Calculated properties

Calculations on the (010) facet of Rh₂SiGe (Pmc2₁, no. 26) (12.9 Å film) with r2SCAN yield a surface energy of 2.3 J/m².
With PBEsol, we obtain for the (110) surface of ZrSnS4 (Imma) (7.6 Å film) (remark: doubtful: it includes the strain energy of another functional's geometry) a surface energy of 0.4 J/m².